Calculations on a missing Ga atom next to B at the Ga position in hexagonal gallium nitride (charge 0, spin 3/2, about C1 symmetry, nucleus: Ga with 4 N at 1.93 to 1.99 Å, 1.99 Å from the atom with the most spin) with r2SCAN on HSE06 geometries yield a ⁶⁹Ga nuclear quadrupole coupling eQV_zz/h of 15.5 MHz and a N↑ − N↓ in the atom's Voronoi cell of -0.009 electrons.
Calculations on a vacancy of In in InGaZnO4 (P2/m) (Ga and Zn ordered in rows, charge -1, spin 1, on the In site with 6 O at a mean 2.19 Å, about C2h symmetry, nucleus: Ga with 5 O at 1.87 to 2.17 Å, 4.8 Å from the atom with the most spin, mean of 4 alike) with r2SCAN on HSE06 geometries (remark: this charge is never the stable one) yield a ⁶⁹Ga nuclear quadrupole coupling eQV_zz/h of 8.10 MHz and a N↑ − N↓ in the atom's Voronoi cell of 0.000 electrons.
With PBEsol on HSE06 geometries, we obtain for Cr on Ga's site in beta-Ga2O3 (C2/m) (charge +1, spin 1, on the Ga site with 6 O at a mean 2.00 Å, about Cs symmetry, nucleus: Ga with 6 O at 1.93 to 2.12 Å, 3.14 Å from the atom with the most spin, mean of 2 alike) a ⁶⁹Ga nuclear quadrupole coupling eQV_zz/h of 9.83 MHz and a N↑ − N↓ in the atom's Voronoi cell of 0.003 electrons.